Calculated properties

With r²SCAN+rVV10, we obtain for a (10-11) slab of rhombohedral InSbF6 (space group R-3) a surface energy σ of 0.08 J/m2.